{"formula": "HfOsSi", "sg": "P-62m", "xc": "DFT (r2SCAN)", "interband ε_2 averaged over 800–2500 nm": 23}
{"formula": "Y₅Sn₂Ge₂", "sg": "#64", "xc": "DFT (r2SCAN)", "interband ε_2 averaged over 800–2500 nm": 23}
{"formula": "CoNi", "sg": "#62", "xc": "DFT (r2SCAN)", "interband ε_2 averaged over 800–2500 nm": 37}
{"formula": "ScIrZn2", "sg": "Pmmn", "xc": "DFT (r2SCAN)", "interband ε_2 averaged over 800–2500 nm": 24}
{"formula": "Ba₂Pd₅Pt₅", "sg": "#47", "xc": "DFT (r2SCAN)", "interband ε_2 averaged over 800–2500 nm": 33}
{"formula": "Y2Ru2Sn", "sg": "Immm", "xc": "DFT (r2SCAN)", "interband ε_2 averaged over 800–2500 nm": 31}
{"formula": "Tm2Au2Sn", "sg": "P42/mnm", "xc": "DFT (r2SCAN)", "interband ε_2 averaged over 800–2500 nm": 45}
{"formula": "BaRh₂B₂", "sg": "#139", "xc": "DFT (r2SCAN)", "interband ε_2 averaged over 800–2500 nm": 13}